DFT results

tetragonal Ag1 As1 In2 S2 [P$\bar{4}$m2, tetragonal] / r²SCAN / elastic shear modulus: 19 GPa / elastic modulus (E): 51 GPa
CaSc2O3 [Immm] / r²SCAN / elastic shear modulus: 107 GPa / elastic modulus (E): 263 GPa
monoclinic Mo2 O11 P2 [Pc, monoclinic] / r2SCAN+U / elastic shear modulus: 29 GPa / elastic modulus (E): 64 GPa
Lu3BiTi4O14 [R-3m] / r2SCAN+U / elastic shear modulus: 104 GPa / elastic modulus (E): 267 GPa
tetragonal Pb1 S3 Se1 Sr3 [P4/mmm, tetragonal] / r2SCAN+rVV10 / elastic shear modulus: 33 GPa / elastic modulus (E): 82 GPa
tetragonal iron(III) arsenate (FeAsO$_{4}$) [I4$_{1}$md, tetragonal] / r2SCAN+U / elastic shear modulus: 105 GPa / elastic modulus (E): 269 GPa
monoclinic Ag1 Cu1 F5 [C2/c, monoclinic] / r²SCAN / elastic shear modulus: 27 GPa / elastic modulus (E): 67 GPa
UWO6 [P1] / r2SCAN+U / elastic shear modulus: 45 GPa / elastic modulus (E): 91 GPa
Cs5NiO4 [Pbca] / r2SCAN+U / elastic shear modulus: 6 GPa / elastic modulus (E): 16 GPa
FeTe [I-4m2] / r2SCAN+rVV10 / elastic shear modulus: 13 GPa / elastic modulus (E): 35 GPa
triclinic Mg1 N17 Sc4 Ti11 [P1, triclinic] / r²SCAN / elastic shear modulus: 183 GPa / elastic modulus (E): 440 GPa
hexagonal Ba1 Rb1 Sb1 [P6$_{3}$/mmc, hexagonal] / r2SCAN+rVV10 / elastic shear modulus: 16 GPa / elastic modulus (E): 40 GPa